DFT results

Formula; Symmetry; Case; Functional; Result
BiO2; C2/c; -; r2SCAN; "theoretical density 9.34 g/cm^3; energy relative to competing phases -1 meV per atom; cohesive energy (E_coh) 3.75 eV/atom"
Fe2GeO5; P2/m; (11-1) surface; r2SCAN; E_surf 1.14 J/m2
trigonal V6C5; -; -; r2SCAN; formation enthalpy -0.66 eV/atom
NiTe2; Pnnm, no. 58; -; r²SCAN+rVV10; magnetic moment per atom 0.00 Bohr magnetons per atom
NiZrSnO6; Pna21; -; r²SCAN+U+rVV10; V/N 10.6 A^3/atom
HfAg2GeO5; P4/nmm, no. 129; -; r2SCAN; theoretical band gap E_g 1.34 eV
ScIrB; Pnma; -; the learned potential PET-MAD, at its own relaxed structure and not DFT's; "mean atomic volume of the MLFF-optimized structure 13.26 A^3/atom; MLIP formation energy (MLIP-relaxed structures) -0.873 eV/atom; ML-potential decomposition energy (negative if stable, all structures relaxed with the same potential) 99 meV per atom"
Mn3N4; P-3m1, no. 164; -; r²SCAN+rVV10; "energy gain of the lowest magnetic state found (collinear or noncollinear) over the trial's own order 0.0 meV per magnetic atom; energy lowering due to spin noncollinearity with the structure frozen 0.0 meV per magnetic atom; noncollinear (NCL) energy gain ΔE vs. the lowest collinear (CL) state 0.0 meV per magnetic atom; E(lowest coplanar or collinear) − E(noncoplanar) 0.0 meV per magnetic atom; stabilisation of the most favourable collinear or non-collinear magnetic structure with respect to FM 11 meV per magnetic atom; net magnetization μ₀M with unconstrained spin directions 0.51 T"